At the DFT-PBE level, the (010) facet of chalcostibite-type CuSbSe₂ (film thickness 4.0 Å) shows a surface formation energy of 0.11 J/m^2.

At the BLYP level, the (001) facet of rock-salt LaSe (No. 225) (film thickness 18.3 Å) (remark: doubtful: it includes the strain energy of another functional's geometry) shows a surface formation energy of 0.36 J/m^2.

According to WC, the (100) facet of tetragonal double perovskite GaO₆SbSr₂ (film thickness 5.5 Å) (remark: doubtful: it includes the strain energy of another functional's geometry) has a surface formation energy of 1.09 J/m^2.

According to vdW-DF, the (001) facet of scheelite-type AsO₄Y (No. 88) (film thickness 8.4 Å) (remark: doubtful: it includes the strain energy of another functional's geometry) has a surface formation energy of 0.86 J/m^2.

According to DFT (r2SCAN), the (101) facet of NiRuSi₄ (No. 123) (film thickness 9.6 Å) (remark: doubtful: it includes the strain energy of another functional's geometry) has a surface formation energy of 1.30 J/m^2.

At the DFT (LDA) level, the (100) surface of TiAl4 (C2/m) (10.9 Å film) shows a surface formation energy of 1.59 J/m^2.

According to LAK, the (001) facet of tetragonal AgO (film thickness 6.9 Å) (remark: doubtful: it includes the strain energy of another functional's geometry) has a surface formation energy of 0.73 J/m^2.

According to DFT-PBE, the (112̄0) facet of AuGaHf (No. 187) (film thickness 4.5 Å) has a surface formation energy of 1.32 J/m^2.